Computed values

According to PET-OMat corrected by r²SCAN, tetragonal neodymium vanadate (temperature: 1200) has a CTE anisotropy Δα (max − min over a, b and c) between 300 K and 1200 K, from MD using a DFT-corrected force field of 7.4 10⁻⁶/K and an absolute value of the average linear CTE (300–1200 K) of 5.6 10⁻⁶/K.
According to PET-OMat corrected by r²SCAN, M′-samarium tantalate (temperature: 1200) has a CTE anisotropy Δα (max − min over a, b and c) between 300 K and 1200 K, from MD using a DFT-corrected force field of 9.7 10⁻⁶/K and an absolute value of the average linear CTE (300–1200 K) of 9.8 10⁻⁶/K.